First-principles data

Q: What does r2SCAN on HSE06 geometries give for a defect pair of substitutional silicon on the gallium site and a vacant zinc site in monoclinic InGaZnO4 (IGZO) (space group P2/m) (Ga and Zn arranged in rows, defect charge 0, total spin 1/2, approximate point group C1) (remark: this charge is never the stable one)?
A: The N↑ − N↓ summed over all Ga atoms is -0.02 electrons, the N↑ − N↓ summed over all In atoms is 0.00 electrons, the N↑ − N↓ summed over all O atoms is 1.00 electrons, the N↑ − N↓ summed over all Si atoms is 0.00 electrons and the N↑ − N↓ summed over all Zn atoms is 0.02 electrons.

Q: What does HSE give for a defect pair of substitutional nitrogen on the oxygen site and a vacant gallium site in beta-gallium oxide (space group C2/m) (defect charge -1, electron spin 1/2, Ga site with 4 Ga–O bonds averaging 1.84 Å and O site with 3 O–Ga bonds averaging 1.87 Å, symmetry approx. C1) (remark: this charge is never the stable one)?
A: The N↑ − N↓ summed over all Ga atoms is 0.02 electrons, the N↑ − N↓ summed over all N atoms is 0.67 electrons and the N↑ − N↓ summed over all O atoms is 0.31 electrons.